Q: What does r2SCAN+rVV10//rev-vdW-DF2 give for O3 adsorbed on Ir(111) precovered with 2.5 Me-amd per nm² (1.61 nm² cell, Me-amd: N,N'-dimethylacetamidinate) (remark: the same calculation in rev-vdW-DF2 missed its lab check on clean surfaces; includes a transfer of charge that depends on the cell, and is probably overstated; an adsorbed state may be short-lived; only a state on top of the layer, and a chemisorbed one may have been missed; it may split as it lands)?
A: The E_ads (negative if bound) is -1.30 eV.